Simulation summary

Task: estimate the r2SCAN + spin-orbit coupling result for BrCl₂GaPb [P2₁/m].
Answer: hole-band spin splitting 0.00 meV, k-linear spin-splitting coefficient of the valence band 0.00 eV Å, energy separation of the spin-split conduction bands 0.00 meV and SOC-induced spin-splitting parameter α (conduction band) 0.00 eV Å

Task: estimate the HSE06 hybrid DFT result for AsBaK [P6₃/mmc].
Answer: calculated minimum direct energy gap 1.21 eV and calculated E_gap with SO coupling 1.11 eV

Task: estimate the r2SCAN meta-GGA result for BiGa2OF7 [Imm2].
Answer: 6s-projected electron count per Bi site in the occupied bands 1.8, band center ε_6s − E_VBM of occupied Bi states -6.99 eV, 6p-projected electron count per Bi site in the occupied bands 1.0, band center ε_6p − E_VBM of occupied Bi states -3.72 eV, 4s-projected electron count per Ga site in the occupied bands 0.4 and band center ε_4s − E_VBM of occupied Ga states -6.04 eV

Q: What does r2SCAN+rVV10 give for BiBr₆K₂Rb [R3]?
A: The average electron effective mass is 2.50 mₑ.

Task: estimate the r2SCAN meta-GGA result for AuIn₂La₅ [Pbam].
Answer: spectral reflectance R(λ) at 450 nm 53 %, spectral reflectance R(λ) at 550 nm 58 %, spectral reflectance R(λ) at 633 nm 61 % and spectral reflectance R(λ) at 650 nm 61 %

Task: estimate the r2SCAN meta-GGA result for AlPtSr [P4/nmm].
Answer: hyperbolic bandwidth 0.31 eV and average interband ε₂ between 800 and 2500 nm 20

Q: What does r2SCAN+rVV10 give for C₂FKO₄Sn [P2₁/c]?
A: The first-order pressure coefficient of the electronic gap is -107 meV/GPa, the calculated ∂E_g/∂(ln V) is 2.09 eV and the bulk modulus B is 19.6 GPa.

Q: What does HSE06 hybrid DFT give for C₆H₄CdN₂O₄S₃ [P2₁2₁2₁]?
A: The calculated energy gap is 3.95 eV.

Q: What does r2SCAN meta-GGA give for Na5HfAs3 [P21/c]?
A: The electron density-of-states effective mass is 8.7 mₑ, the N_C (300 K) is 6.4e+20 cm⁻³, the gap to the next-higher conduction band is 0.00 eV, the effective mass of holes is 1.5 mₑ, the m*_DOS,h is 2.5 mₑ and the effective density of states for holes at room temperature is 9.6e+19 cm⁻³.

Q: What does HSE06 hybrid DFT give for Mg8Mn3O11 [R-3m]?
A: The largest sphere-integrated Mn moment magnitude is 4.25 μ_B.

Task: estimate the r2SCAN+rVV10 result for BeHgTe₂ [P-4m2].
Answer: mean atomic volume 28.1 Å3/atom

Task: estimate the GW (G₀W₀@r2SCAN) result for HoGaO3 [Pnma] (remark: 4f levels left out).
Answer: calculated energy gap 6.45 eV

Task: estimate the r2SCAN meta-GGA result for Ta₆W [C2/m].
Answer: Bader partial charge averaged over Ta sites 0.15 e and Bader partial charge averaged over W sites -0.87 e

Task: estimate the r2SCAN meta-GGA result for CrMoNi₆ [Fmmm].
Answer: worst-axis ρ_0λ 16.1 ×10⁻¹⁶ Ω m²

Q: What does r2SCAN meta-GGA give for Cs2HoTmO4 [P-3m1]?
A: The NN Tm–O separation is 2.29 Å, the NN Ho–O separation is 2.31 Å and the NN Cs–O separation is 3.05 Å.

Q: What does r2SCAN meta-GGA give for Hf2ZnP [P21/m]?
A: The C_abs/V of a small sphere in water (400–700 nm) is 13 μm²/μm³ and the C_abs/V of a small sphere in water (700–1350 nm) is 5.9 μm²/μm³.

Task: estimate the r2SCAN+rVV10 result for HfSe₆Ta₂ [C2/m].
Answer: absolute value of the nuclear quadrupole coupling constant of tantalum 1175 MHz and max. NQR freq. (Ta) 248 MHz

Q: What does r2SCAN meta-GGA give for Cu₂P₄Sr₃ [C2/m] (remark: metallic, and in good metals electrons carry most of the heat)?
A: The ratio of bulk modulus to shear modulus is 1.86, the P-wave velocity V_P is 4.89 km s⁻¹, the S-wave velocity V_S is 2.74 km s⁻¹, the average elastic wave velocity v_m is 3.04 km s⁻¹, the Debye characteristic temperature is 326 K and the minimum lattice thermal conductivity is 0.74 W/m·K.

Q: What does r2SCAN meta-GGA give for Mg₂O₄Pd [Imma]?
A: The bulk elastic modulus is 153 GPa.

Task: estimate the r2SCAN+U result for AlF₅Mn [Cmcm].
Answer: electric field gradient V_zz at Mn -5.85 ×10²¹ V/m², asymmetry parameter η of the Mn EFG tensor 0.97, absolute value of the nuclear quadrupole coupling constant of manganese 46.7 MHz, max. NQR freq. (Mn) 12.4 MHz, electric field gradient V_zz at Al 0.97 ×10²¹ V/m² and asymmetry parameter η of the Al EFG tensor 0.06

Task: estimate the r2SCAN meta-GGA result for Ho₅Pt₄ [Pnma] (remark: 4f levels left out).
Answer: calculated energy gap 0.00 eV

Q: What does r2SCAN meta-GGA give for NbPd₄Ti₅ [P4/mmm] (remark: metallic, and in good metals electrons carry most of the heat)?
A: The ratio of bulk modulus to shear modulus is 4.38, the P-wave velocity V_P is 4.98 km s⁻¹, the S-wave velocity V_S is 2.08 km s⁻¹, the average elastic wave velocity v_m is 2.36 km s⁻¹, the Debye characteristic temperature is 278 K and the minimum lattice thermal conductivity is 0.80 W/m·K.

Task: estimate the r2SCAN + spin-orbit coupling result for α-lithium gallate.
Answer: hole-band spin splitting 0.00 meV, k-linear spin-splitting coefficient of the valence band 0.00 eV Å, energy separation of the spin-split conduction bands 0.00 meV and SOC-induced spin-splitting parameter α (conduction band) 0.00 eV Å

Task: estimate the r2SCAN+rVV10 result for NiC₈H₁₂S₄ [P-1].
Answer: energy offset between the first and second valence bands 0.79 eV